Simulation summary

compound; symmetry; system; functional; remark; result
Sc2WB6(2 3 1) surface; Pbam; -; r2SCAN meta-GGA; -; surface energy 2.55 J/m2
YBiO4; P2/c; bands: hse06, direction: fastest, kelvin: 300, field: 300, length: 50; ensemble Monte Carlo (on r²SCAN's valleys corrected by HSE06); -; "maximum drift velocity of electrons 1.79 10⁷ cm/s; field at which electrons reach 90% of their maximum velocity 290 kV/cm; drift velocity of electrons at 300 kV/cm 1.64 10⁷ cm/s; mean energy of electrons at 300 kV/cm 0.152 eV; mean velocity of electrons over their first 50 nm at 300 kV/cm 1.60 10⁷ cm/s; electron mobility along the field by Monte Carlo 120 cm²/(V s)"
Ca3AlO(2 1 0) surface; Pm-3m; -; r2SCAN meta-GGA; -; surface energy 0.93 J/m2
ZnGa2SnN4; I-42m; -; HSE06 hybrid DFT; -; magnetic moment 0.00 μB/atom
Au4Hg3Zn; P4/mmm; -; r2SCAN meta-GGA; -; magnetic moment 0.00 μB/atom
Nb3Mo2ReAl2; C2; -; r²SCAN, for the best-conducting or the mean polarisation; above a zero of ε1 at 0.21 eV that is too damped to count; energy of the lowest plasmon for the best-conducting or the mean polarisation 20.62 eV
TlCu3In6SiTe13; R3; -; an optimally tuned hybrid (PBE-based, with a spin-orbit correction); -; calculated excess of the least direct gap over the band gap, by the optimally tuned hybrid 0.02 eV
CuGaGeSiP4(0 0 1) surface; I-4; -; r2SCAN meta-GGA; -; surface energy 1.06 J/m2